compound & case & functional & remark & result \\
\hline
F interstitial in amorphous In-Zn-O (In:Zn = 2:1) & fluoride site at q = -1, F–In bond lengths 2.08 and 2.10 Å, Fermi level at the CBM, referenced to ½F$_{2}$ & HSE06 (relaxed in HSE06) & a learned potential made the glass; not checked against measurements; one site in one model & formation energy in charge state -1 -2.58 eV \\
oxygen vacancy in low-density amorphous InGaZnO$_{4}$ (5.53 g/cm³) & average over samples, Fermi energy at the conduction band bottom, with respect to ½O$_{2}$ & HSE06 & a learned potential made the glass; not checked against measurements & defect formation energy at the lowest-energy site, q = +2 2.50 eV; defect formation energy at the lowest-energy site, q = 0 2.46 eV \\
amorphous In-Ga-Zn oxide (In:Ga:Zn = 1:4:1) & O atom (bonded to 1 In, 1 Ga and 1 Zn at 1.84 to 2.07 Å) (the higher in coupling of 2 such), defect-free, quenched sample 1 & r²SCAN with semicore states & such values missed their lab check; a learned potential made the glass; the sign means little, as η is near 1 & ¹⁷O QCC (C_Q) 4.72 MHz \\
amorphous phase of In-Ga-Zn-O with 4:1:1 cation stoichiometry & O atom (bonded to 3 In; 2.52 Å from the defect) at an O vacancy holding one H (charge -1; as H on metal; the missing O was bonded to 4 In; nearest metals In at 1.8 Å, In at 2.0 Å, In at 2.6 Å, In at 2.8 Å and In at 3.4 Å) & HSE06 on r²SCAN geometries & such values missed their lab check; a learned potential made the glass; it may ionize in a larger cell; metals trap two of the electrons, and in HSE06 such forms are almost never as stable as charge +1 & ¹⁷O QCC (C_Q) 5.05 MHz \\